Formula & Symmetry & Functional & Result & measured \\
\hline
C$_{16}$H$_{24}$N$_{6}$O$_{22}$ & No. 2 & r2SCAN+rVV10 shifted to the HSE06 gap & long-wavelength refractive index 1.69; electronic dielectric constant 2.87; n at 589 nm 1.73; optical anisotropy Δn in the long-wavelength limit 0.263; birefringence at a wavelength of 589 nm 0.293; V$_{d}$ 27 & - \\
Cu$_{9}$O$_{14}$Se$_{4}$Cl$_{6}$ & No. 12 & r2SCAN shifted to the HSE06 gap & long-wavelength refractive index 1.95; electronic dielectric constant 3.82; n at 589 nm 2.04; optical anisotropy Δn in the long-wavelength limit 0.100; birefringence at a wavelength of 589 nm 0.114; V$_{d}$ 13 & - \\
MoYO$_{4}$ & No. 15 & r2SCAN+U shifted to the HSE06 gap & long-wavelength refractive index 2.25; electronic dielectric constant 5.08; n at 589 nm 2.35; optical anisotropy Δn in the long-wavelength limit 0.141; birefringence at a wavelength of 589 nm 0.172; photon energy hν at the 1 per micron onset of direct absorption 2.84 eV & - \\
R-Nb$_{2}$O$_{5}$ & - & r2SCAN shifted to the HSE06 gap & long-wavelength refractive index 2.12; electronic dielectric constant 4.49; n at 589 nm 2.18; optical anisotropy Δn in the long-wavelength limit 0.184; birefringence at a wavelength of 589 nm 0.202; V$_{d}$ 25 & Nb2O5 (B, C2/c): refractive index = 2.64 (at 632.8 nm) \\